Simulation summary

According to r2SCAN+rVV10, CrSe2 (space group Fd-3m, no. 227) has a N(E) within ~0.4 eV of E_F of 0.545 states/eV per atom, a degree of spin polarisation around E_F of 52.13 %, a maximum atom-resolved spin moment of 2.882 μB and a total energy relative to the octahedrally coordinated 1T polytype of 27.69 meV/atom. At the DFT (PBEsol) level, Hg2CrO4 (space group I4/mmm, no. 139) shows a N(E) within ~0.2 eV of E_F of 0.342 states/eV per atom, a degree of spin polarisation around E_F of 17.56 % and a maximum atom-resolved spin moment of 0.790 μB. According to LAK, Cd3ZnS2Se2 (space group I4/mmm, no. 139) (remark: doubtful: it includes the strain energy of another functional's geometry) has an enthalpy of formation of -0.7 eV atom⁻¹. At the rSCAN level, TiNbSi4 (space group P21/m) shows a N(E) within ~0.4 eV of E_F of 0.402 states/eV per atom. At the PBE+D3(BJ) level, InB5N4P2 (space group Cm, no. 8) shows a N(E) within ~0.4 eV of E_F of 0.083 states/eV per atom. At the r2SCAN meta-GGA level, Pb4SnS2Te3 (space group C2/m) (remark: doubtful: the gap is so narrow that the bands may be inverted) shows a CBM effective mass of 0.15 m₀. According to DFT (PBE), ZnGeN2 (space group P3m1, no. 156) (at the lattice parameters of ZnSnN2) has a N(E) within ~0.2 eV of E_F of 0.081 states/eV per atom. At the DFT-LDA level, rock-salt GeC (space group Fm-3m) (+1.5% biaxial strain in the (001) plane) shows an average volume per atom of 10 Å^3/atom. According to LDA+U, HfNb3O8 (space group C2/m) (on the lattice of HfV3O8) has a N(E) within ~0.4 eV of E_F of 0.520 states/eV per atom. At the DFT (PBEsol) level, Hf2V2CN3 (space group C2/m, no. 12) shows a N(E) within ~0.2 eV of E_F of 0.495 states/eV per atom. At the r2SCAN meta-GGA level, ZrSiGe2 (space group P-4m2, no. 115) shows an average volume per atom of 25 Å^3/atom. At the HSE06 hybrid DFT level, RbCu3HfSe4 (space group P-43m, no. 215) shows a calculated energy gap of 2.3 eV.